Computed values

* Rh8Cr (I4/mmm), (110) surface, t_film = 11.3 Å: rev-vdW-DF2 WF 5.2 eV
* Co3W (I4/mmm), (100) surface, t_film = 5.3 Å: DFT (r2SCAN) (remark: doubtful) WF 4.6 eV
* BiInO4 (Cmmm), (100) surface, t_film = 10.2 Å: DFT-LDA WF 7.5 eV
* Rh4Ru (I4/m), (001) surface, t_film = 3.8 Å: hybrid DFT (HSE06) WF 5.1 eV
* Ru2Sc3Mg (P4/mmm), (110) surface, t_film = 4.5 Å: optPBE-vdW WF 3.9 eV
* Rh2FeTi3 (P4/mmm), (101) surface, t_film = 11.2 Å: OFR2 WF 3.5 eV
* CoW (R-3m), (10-10) surface, t_film = 4.6 Å: DFT (PBEsol) WF 4.7 eV
* Al3Mo5 (I4/mcm), (001) surface, t_film = 11.1 Å: hybrid DFT (HSE06) WF 4.4 eV
* ScGeTe, (100) surface slab, thickness: approx. 10 Å, indexing: ordered cell: DFT (PBEsol) WF 4.4 eV
* Sn4AgSe5 (I4/m), (100) surface, t_film = 9.2 Å: DFT (r2SCAN) WF 4.7 eV
* Sn2CuPd (P-3m1), (11-20) surface, t_film = 8.2 Å: DFT (r2SCAN) WF 4.5 eV
* Zr6SiSb2 (P-62m), (10-10) surface, t_film = 6.5 Å: r2SCAN+SOC WF 3.7 eV
* LaMg8, (110) surface slab, ~14 Å slab cut parallel to {100} of the cubic parent structure, with In occupying the outermost Mg sites: DFT (r2SCAN) WF 4.1 eV
* Ga4TeSeS2, Br substituting for Se in a sheet, 1 in 4: DFT (PBEsol) (remark: doubtful) WF 3.7 eV
* AlAgY (P-62m), (10-10) surface, t_film = 12.4 Å: WC WF 2.7 eV
* TiMn2Pt3 (Cmmm), (010) surface, 11.8 Å film: DFT-LDA (remark: not the ground state) WF 4.5 eV
* TiTa2NbC4 (I-4m2), (100) surface, 4.4 Å film: rev-vdW-DF2 WF 3.7 eV
* SrZn2Ge2 (P4/nmm), (100) surface, 4.3 Å film: r2SCAN+SOC WF 3.8 eV
* ZrIrGa2 (Cmcm), (110) surface, 7.7 Å film: DFT (r2SCAN) WF 3.5 eV
* Ga2RhSc3 (P4/mmm), (110) surface, t_film = 9.3 Å: vdW-DF3-opt1 WF 4.0 eV
* Ti4N3 (I4/mmm), (100) surface, t_film = 8.4 Å: DFT (PBEsol) WF 3.1 eV
* CrTa4 (I4/m), (100) surface, t_film = 3.6 Å: hybrid DFT (HSE06) (remark: doubtful) WF 3.9 eV
* In4CuPd2 (R-3m), (10-11) surface, t_film = 10.9 Å: r2SCAN+SOC WF 4.0 eV
* AgSbTe2 (C2/m), (010) surface, 6.5 Å film: hybrid DFT (HSE06) (remark: doubtful) WF 4.7 eV
* RuP3 (P-1), (001) surface, t_film = 3.6 Å: r2SCAN+D3(BJ) WF 5.2 eV
* HfRu2Si2 (I4/mmm), (100) surface, 4.0 Å film: hybrid DFT (HSE06) WF 4.9 eV
* ScS (P63/mmc), (11-20) surface, 3.6 Å film: DFT (r2SCAN) WF 3.7 eV
* Cu3Ti (P63/mmc), (10-10) surface, t_film = 9.2 Å: DFT (r2SCAN) WF 4.1 eV
* Ti5PdSb2 (I4/mcm), (100) surface, 10.4 Å film: DFT (r2SCAN) WF 4.3 eV
* Ni4Co (I4/m), (110) surface, t_film = 7.8 Å: DFT (r2SCAN) WF 4.4 eV
* UPTe (I4/mmm), (100) surface, t_film = 4.0 Å: DFT (PBEsol) WF 4.5 eV
* Ru4TiGe3 (I4/mmm), (100) surface, t_film = 6.4 Å: r2SCAN+SOC WF 4.7 eV